Computed values

According to DFT-PBEsol, the Ga interstitial (Gaᵢ) in low quartz (SiO₂) (in the lowest-lying minimum on its diffusion path) (remark: not checked against measurements) has an algebraically smallest eigenvalue of Pij, the elastic dipole tensor, in the +1 charge state with EF at the valence-band edge (positive if the crystal expands) of 2.4 eV, an elastic dipole tensor, middle principal component, q = +1, EF at VBM, positive if the defect expands the lattice of 5.1 eV and a most positive principal value of the elastic dipole tensor for charge state +1, Fermi level pinned at the VBM (positive for an expansive defect) of 9.3 eV. According to DFT-r2SCAN, Ta incorporated on the Si sublattice (Ta_Si) in 4H-SiC (ground-state configuration in each charge state) (remark: not checked against measurements) has a lowest eigenvalue of the elastic dipole tensor in charge state 0 (positive for lattice expansion) of 6.3 eV, a second-largest principal component of the elastic dipole tensor for charge state 0 (positive if the defect expands the lattice) of 13.0 eV and a largest principal value of the elastic dipole tensor in charge state 0 (positive for lattice expansion) of 16.6 eV. At the DFT-r2SCAN level, Ni incorporated on the Ti sublattice (Ni_Ti) in anatase TiO₂ in #141 (ground-state configuration in each charge state) (remark: the supercell may bias an open shell's anisotropy; not checked against measurements) shows an algebraically smallest eigenvalue of Pij, the elastic dipole tensor, in the -2 charge state with EF at the valence-band edge (positive if the crystal expands) of -1.4 eV, an elastic dipole tensor, middle principal component, q = -2, EF at VBM, positive if the defect expands the lattice of 7.1 eV and a most positive principal value of the elastic dipole tensor for charge state -2, Fermi level pinned at the VBM (positive for an expansive defect) of 7.1 eV. At the DFT-HSE06 level, Ga on Sn's site in rutile SnO2 in P42/mnm (in its lowest form at each charge) (remark: not checked against measurements) shows an algebraically smallest eigenvalue of Pij, the elastic dipole tensor, in the -1 charge state with EF at the valence-band edge (positive if the crystal expands) of -7.8 eV, an elastic dipole tensor, middle principal component, q = -1, EF at VBM, positive if the defect expands the lattice of -5.4 eV and a most positive principal value of the elastic dipole tensor for charge state -1, Fermi level pinned at the VBM (positive for an expansive defect) of -3.4 eV. According to DFT-HSE06, interstitial C next to interstitial F in diamond cubic Si in Fd-3m (in its lowest form at each charge) has a lowest eigenvalue of the elastic dipole tensor in charge state 0 (positive for lattice expansion) of 0.7 eV, a second-largest principal component of the elastic dipole tensor for charge state 0 (positive if the defect expands the lattice) of 9.3 eV and a largest principal value of the elastic dipole tensor in charge state 0 (positive for lattice expansion) of 18.6 eV. According to DFT-r2SCAN, Sb on Ga's site in InGaZnO4 in P2/m (with its cations ordered, in its lowest form at each charge) (remark: not checked against measurements) has an algebraically smallest eigenvalue of Pij, the elastic dipole tensor, in the +2 charge state with EF at the valence-band edge (positive if the crystal expands) of 8.0 eV, an elastic dipole tensor, middle principal component, q = +2, EF at VBM, positive if the defect expands the lattice of 11.6 eV and a most positive principal value of the elastic dipole tensor for charge state +2, Fermi level pinned at the VBM (positive for an expansive defect) of 19.4 eV. At the DD-r²SCAN level, W incorporated on the Hf sublattice (W_Hf) in monoclinic ordered Hf₀.₅Zr₀.₅O₂ in #7 (ordered alloy, ground-state structure in each charge state) (remark: the supercell may bias an open shell's anisotropy; not checked against measurements) shows a lowest eigenvalue of the elastic dipole tensor in charge state 0 (positive for lattice expansion) of -4.1 eV, a second-largest principal component of the elastic dipole tensor for charge state 0 (positive if the defect expands the lattice) of -2.9 eV and a largest principal value of the elastic dipole tensor in charge state 0 (positive for lattice expansion) of -2.7 eV. At the DFT-HSE06 level, a C–C defect pair (C_O–C_O) in β-Ga₂O₃ (ground-state configuration in each charge state) (remark: not checked against measurements) shows an algebraically smallest eigenvalue of Pij, the elastic dipole tensor, in the +2 charge state with EF at the valence-band edge (positive if the crystal expands) of 2.6 eV, an elastic dipole tensor, middle principal component, q = +2, EF at VBM, positive if the defect expands the lattice of 12.7 eV and a most positive principal value of the elastic dipole tensor for charge state +2, Fermi level pinned at the VBM (positive for an expansive defect) of 18.7 eV. According to DFT-PBEsol, the H interstitial (Hᵢ) in zinc-blende Si₀.₅Ge₀.₅ (chemically ordered alloy, most stable configuration on the diffusion path) (remark: not checked against measurements) has an algebraically smallest eigenvalue of Pij, the elastic dipole tensor, in the +1 charge state with EF at the valence-band edge (positive if the crystal expands) of 4.2 eV, an elastic dipole tensor, middle principal component, q = +1, EF at VBM, positive if the defect expands the lattice of 4.2 eV and a most positive principal value of the elastic dipole tensor for charge state +1, Fermi level pinned at the VBM (positive for an expansive defect) of 8.4 eV. At the HSEsol level, a F–vacancy defect pair (F_O–V_Zn) in ZnO (ground-state configuration in each charge state) (remark: not checked against measurements) shows an algebraically smallest eigenvalue of Pij, the elastic dipole tensor, in the +1 charge state with EF at the valence-band edge (positive if the crystal expands) of 5.3 eV, an elastic dipole tensor, middle principal component, q = +1, EF at VBM, positive if the defect expands the lattice of 7.4 eV and a most positive principal value of the elastic dipole tensor for charge state +1, Fermi level pinned at the VBM (positive for an expansive defect) of 8.5 eV. According to DD-r²SCAN, La incorporated on the Zr sublattice (La_Zr) in zircon (ZrSiO₄) (ground-state configuration in each charge state) (remark: the supercell may bias an open shell's anisotropy; not checked against measurements) has an algebraically smallest eigenvalue of Pij, the elastic dipole tensor, in the +1 charge state with EF at the valence-band edge (positive if the crystal expands) of 25.5 eV, an elastic dipole tensor, middle principal component, q = +1, EF at VBM, positive if the defect expands the lattice of 29.2 eV and a most positive principal value of the elastic dipole tensor for charge state +1, Fermi level pinned at the VBM (positive for an expansive defect) of 32.7 eV. According to DFT-HSE06, Si on Ga's site next to a vacancy of In in CuAu-I ordered InGaAs2 in P-4m2 (an ordered alloy, in its lowest form at each charge) (remark: not checked against measurements) has a lowest eigenvalue of the elastic dipole tensor in charge state 0 (positive for lattice expansion) of -14.8 eV, a second-largest principal component of the elastic dipole tensor for charge state 0 (positive if the defect expands the lattice) of -12.2 eV and a largest principal value of the elastic dipole tensor in charge state 0 (positive for lattice expansion) of -5.3 eV. According to DFT-PBEsol, Ag on Ru's site next to a vacancy of Ru in hcp Ru in P63/mmc (in the lowest form on its migration path) (remark: a rival form or path lies close; this method missed its lab check) has a minimum principal component of the elastic dipole tensor (positive = expansive) of -3.7 eV, a P2, elastic dipole tensor eigenvalue with P1 ≤ P2 ≤ P3 (positive for expansion) of -3.5 eV and a maximum eigenvalue of the elastic dipole tensor Pij (positive = expansive) of -0.3 eV. According to DFT-HSE06, a H–O defect pair (Hᵢ–Oᵢ) in bixbyite In₂O₃ in #206 (ground-state configuration in each charge state) (remark: not checked against measurements) has an algebraically smallest eigenvalue of Pij, the elastic dipole tensor, in the -1 charge state with EF at the valence-band edge (positive if the crystal expands) of 8.1 eV, an elastic dipole tensor, middle principal component, q = -1, EF at VBM, positive if the defect expands the lattice of 15.3 eV and a most positive principal value of the elastic dipole tensor for charge state -1, Fermi level pinned at the VBM (positive for an expansive defect) of 15.3 eV. At the DFT-r2SCAN level, Pd incorporated on the Al sublattice (Pd_Al) in alpha-Al₂O₃ (ground-state configuration in each charge state) (remark: the supercell may bias an open shell's anisotropy; not checked against measurements) shows an algebraically smallest eigenvalue of Pij, the elastic dipole tensor, in the -1 charge state with EF at the valence-band edge (positive if the crystal expands) of 10.6 eV, an elastic dipole tensor, middle principal component, q = -1, EF at VBM, positive if the defect expands the lattice of 20.9 eV and a most positive principal value of the elastic dipole tensor for charge state -1, Fermi level pinned at the VBM (positive for an expansive defect) of 20.9 eV. At the DFT-HSE06 level, Se incorporated on the N sublattice (Se_N) in AlN (ground-state configuration in each charge state) (remark: not checked against measurements) shows an algebraically smallest eigenvalue of Pij, the elastic dipole tensor, in the +1 charge state with EF at the valence-band edge (positive if the crystal expands) of 18.0 eV, an elastic dipole tensor, middle principal component, q = +1, EF at VBM, positive if the defect expands the lattice of 18.0 eV and a most positive principal value of the elastic dipole tensor for charge state +1, Fermi level pinned at the VBM (positive for an expansive defect) of 25.1 eV.